First-principles data

Within r2SCAN+rVV10 on rescaled rev-vdW-DF2 geometries, a single Nb dopant replacing a host atom 0.7 Å under the Ru(101̄0) surface (remark: the same calculation in rev-vdW-DF2 missed its lab check on pure metals) is found to have a Nb-for-Ru substitution energy vs. solid niobium and ruthenium of -1.16 eV and an energy of the impurity at this site relative to the same kind of site 4.6 Å deep (negative means more stable here) of -0.51 eV. Within r2SCAN+rVV10//rev-vdW-DF2, the reaction HCOOH* → HCOO* + H* on Mo(110) precovered with 2.7 N(CH3)2 per nm² (1.12 nm² cell) (remark: the same calculation in rev-vdW-DF2 missed its lab check on clean surfaces' barriers) is found to have an intrinsic activation energy of the surface step, from the adsorbed reactant of 0.36 eV, a reverse activation barrier from the separately adsorbed products of 1.88 eV and a transition-state energy relative to that on the clean surface, both referenced to the gas phase of -0.15 eV.